First-principles data

r²SCAN gives Au5Rh2La4 in P2/m an elastic stiffness C44 of 23.7 GPa, an elastic stiffness C55 of 23.5 GPa, an elastic stiffness C66 of 23.0 GPa, an elastic stiffness C15 of -11.5 GPa, an elastic stiffness C25 of -0.6 GPa and an elastic stiffness C35 of -12.6 GPa.
r²SCAN gives Ru2La6N in P2_1/c a volume of 27.4 Å^3/atom.
HSE06 gives NaCrS2O8 in P-3 a maximum absolute local magnetic moment on Cr (atomic-sphere integration) of 2.46 μ_B.
r2SCAN shifted to the HSE06 gap gives rhombohedral AlLaO3 in R-3c an E_onset (direct absorption, α = 1/μm) of 5.81 eV, a theoretical excess of the optical onset over the energy gap of 0.50 eV, an E_onset (direct absorption, α = 10/μm) of 6.16 eV, a direct-transition absorption coefficient α(589 nm) of 0.00 per μm and a maximum theoretical PV efficiency for a 0.5-micrometer-thick absorber (direct absorption only) of 0.0 %.
r²SCAN predicts that Co2Fe3 in R-3m (remark: metallic, and in good metals electrons carry most of the heat) has a Pugh's ratio B/G of 1.82, a longitudinal wave velocity of 6.37 km/s, a transverse sound velocity of 3.59 km/s, a mean sound speed of 3.99 km/s, a Debye temperature of 527 K and a minimum lattice thermal conductivity κ_min of 1.5 W/m-K.
r2SCAN+U predicts that Co2OF3 in Imma has a band-gap shift per unit pressure of -23.5 meV/GPa, a theoretical slope of E_g versus the natural logarithm of volume of 2.96 eV, a theoretical a_V (lowest direct gap) of 3.60 eV, a fractional change in magnetic moment per fractional change in volume of 0.26 and a bulk modulus of 126 GPa.
r²SCAN predicts that PtPd3Tl2S6 in P-3m1 has a m_n* parallel to the (001) plane of 0.46 m_0 and a m_e*[001] of 0.75 m_0.
r2SCAN+rVV10 gives C3Se2Cl4 in P2_1/m an electron DOS mass m_de of 4.2 m_0, an effective density of states in the conduction band at 300 K of 2.2e+20 per cm³, an E_CB2 − E_CB1 of 0.16 eV, an effective mass (holes) of 1.4 m_0, a m*_DOS,h of 6.9 m_0 and a valence-band effective DOS at 300 K of 4.6e+20 per cm³.
r2SCAN+rVV10 gives Pd2SBr2 in I4_1/amd a m* of holes parallel to the (001) plane of 2.1 m_0 and a hole effective mass along [001] of 0.54 m_0.
r²SCAN predicts that GaRuLa in Pnma has an intraband plasma frequency of 3.06 eV, an rms electron group velocity at E_F of 3.40 ×10⁵ m/s, a ρ_0λ product of 19.5 ×10⁻¹⁶ Ω m², a minimum plasma frequency of 2.85 eV, a plasma frequency along the direction where it is highest of 3.37 eV and a product of resistivity and electron mean free path along the most favourable axis of 16.0 ×10⁻¹⁶ Ω m².
HSE06 gives SnAlCaH in P3m1 a theoretical lowest direct bandgap of 1.66 eV, a theoretical E_g (with SOC) of 0.74 eV and a theoretical lowest direct energy gap with spin–orbit effects of 1.65 eV.
r²SCAN gives InAg3Mg2 in Cmmm an optical absorption per unit volume of a small spherical particle in water between 400 and 700 nm of 10 μm²/μm³ and an optical absorption per unit volume of a small spherical particle in water between 700 and 1350 nm of 4.4 μm²/μm³.